DFT results

HSE06 ΔSCF on r2SCAN geometries gives an Ag substitutional on Ga (AgGa) in indium gallium zinc oxide (InGaZnO4) in P2/m (Ga and Zn ordered in rows, charge -2, atom: O with 1 Ga at 1.81 Å, 2 Zn at 1.90 to 2.05 Å and 1 Ag at 2.29 Å, 2.3 Å from the defect) (remark: such values missed their lab check) an O 1s core-level shift relative to the same site in the perfect crystal of -1.55 eV and an O 1s core-level binding energy shift relative to the average over O sites in the perfect crystal of -1.28 eV.